ωB97M-V//r2SCAN+rVV10 predicts that C2H6 on mono-H-terminated Si(100)-(2×1), both dimer atoms carrying one H each (molecular adsorption, coverage 0.85 nm⁻²) (remark: not checked against measurements) has an adsorption energy (negative if bound) of -0.23 eV.
HSE06-D3//r2SCAN+rVV10 predicts that benzotriazole adsorbed on amorphous HfO2 with 6.7 OH per nm² (molecular adsorption, coverage 0.84 nm⁻²) (remark: not checked against measurements; one small patch, and a learned potential made the glass) has an adsorption energy (negative if bound) of -1.65 eV.
rev-vdW-DF2 gives H2Se adsorbed on bare CoSi2(111), ending in a Si-Co-Si trilayer (coverage 0.91 per nm², intact) (remark: not checked against measurements; at best metastable, as a reacted form is lower in r2SCAN+rVV10) an adsorption energy (negative if bound) of -0.74 eV.
rev-vdW-DF2 predicts that CH2CHCHCO adsorbed on Rh(211) (remark: this method missed its lab check) has an adsorption energy (negative if bound) of -3.17 eV and a formation energy (against CH4(g), H2O(g) and H2(g)) of 3.25 eV.
HSE06-D3//r2SCAN+rVV10 predicts that NO on the siloxane-terminated α-quartz SiO2(0001) surface (molecular adsorption, coverage 0.70 nm⁻²) (remark: not checked against measurements) has an adsorption energy (negative if bound) of -0.13 eV.
RPBE-D3//r2SCAN+rVV10 predicts that NbCl5 adsorbed on the (0001) face of β-Si3N4 carrying 6.0 × 10¹⁴ cm⁻² NH2 and 6.0 × 10¹⁴ cm⁻² NH (molecular adsorption, coverage 0.67 nm⁻²) (remark: not checked against measurements) has an adsorption energy (negative if bound) of -1.32 eV.
r2SCAN+rVV10 predicts that MoO2Cl2 adsorbed on 4H-SiC(0001), with one OH on each top Si atom (coverage 1.02 per nm², intact) (remark: not checked against measurements; an idealized termination) has an adsorption energy (negative if bound) of -0.45 eV.
rev-vdW-DF2 gives HfI4 adsorbed on bare RuAl(110) (coverage 1.00 per nm², intact) (remark: the same calculation in r2SCAN+rVV10 missed its lab check; partly dissociated, with a bond stretched by over 18%) an adsorption energy (negative if bound) of -4.83 eV.